{"formula": "single Mg adatom at a close-packed step of Al(100)", "xc": "transition-state theory on RPBE with r2SCAN+rVV10's prefactor", "remark": "the same calculation in r2SCAN+rVV10 missed its lab check on barriers", "rate per path of hopping along the step's foot (25 °C) [s⁻¹]": 3.2e+09, "rate per path of hopping along the step's foot (100 °C) [s⁻¹]": 1.4e+10, "rate per path of hopping along the step's foot (250 °C) [s⁻¹]": 7.2e+10, "rate per path of hopping along the step's foot (400 °C) [s⁻¹]": 1.8e+11}
{"formula": "a single Au adatom at a B step (with a triangular microfacet) of Ag(111)", "xc": "transition-state theory on RPBE with r2SCAN+rVV10's prefactor", "remark": "the same calculation in r2SCAN+rVV10 missed its lab check on barriers", "rate per path of hopping along the step's foot (25 °C) [s⁻¹]": 6.6e+06, "rate per path of hopping along the step's foot (100 °C) [s⁻¹]": 7.7e+07, "rate per path of hopping along the step's foot (250 °C) [s⁻¹]": 1.3e+09, "rate per path of hopping along the step's foot (400 °C) [s⁻¹]": 6.1e+09}
{"formula": "adsorbed Cr monomer at a type-B step (triangular microfacet) on Hf(0001)", "xc": "transition-state theory on PBEsol", "remark": "the same calculation in r2SCAN+rVV10 missed its lab check on barriers", "rate per path of hopping along the step's foot (25 °C) [s⁻¹]": 1.7e+10, "rate per path of hopping along the step's foot (100 °C) [s⁻¹]": 4.7e+10}
{"formula": "single Sb adatom at a close-packed step of Ir(100)", "xc": "transition-state theory on r2SCAN+rVV10", "remark": "this method missed its lab check on barriers", "rate per path of hopping along the step's foot (25 °C) [s⁻¹]": 15, "rate per path of hopping along the step's foot (100 °C) [s⁻¹]": 2800, "rate per path of hopping along the step's foot (250 °C) [s⁻¹]": 1.1e+06, "rate per path of hopping along the step's foot (400 °C) [s⁻¹]": 3e+07}